Simulation summary

With mBEEF, we obtain for a (110)-oriented Y3PdCu2 surface in P4/mmm (4.9-Å-thick slab) a density of states within about 0.2 eV of the Fermi level of 0.890 states/eV per atom.
Calculations on La3RhNi2Sn3 in P-62m with HISS yield a density of states within about 0.2 eV of the Fermi level of 0.271 states/eV per atom.
With r2SCAN+D3(BJ), we obtain for the (100) surface of SrMg2PtSi in I4mm (11.0 Å film) a density of states within about 0.2 eV of the Fermi level of 0.524 states/eV per atom.
Calculations on a (010)-oriented Pd3Te2 surface in Ibam (21.9-Å-thick slab) with r2SCAN+SOC yield a density of states within about 0.2 eV of the Fermi level of 0.603 states/eV per atom.
With hybrid DFT (HSE06), we obtain for a (100)-oriented MgLa2 surface in Cmcm (3.8-Å-thick slab) (remark: doubtful) a density of states within about 0.2 eV of the Fermi level of 1.011 states/eV per atom.
With hybrid DFT (HSE06), we obtain for the (010) surface of Sc3NiZn2 in Cmmm (13.7 Å film) (remark: doubtful) a density of states within about 0.2 eV of the Fermi level of 0.474 states/eV per atom.
With hybrid DFT (HSE06), we obtain for the (010) surface of Au2Ag7Ga2 in C2/m (8.0 Å film) (remark: doubtful) a density of states within about 0.2 eV of the Fermi level of 0.290 states/eV per atom.
Calculations on a (0001)-oriented Ni2AgIn2 surface in P-3m1 (10.4-Å-thick slab) with HISS yield a density of states within about 0.2 eV of the Fermi level of 0.382 states/eV per atom.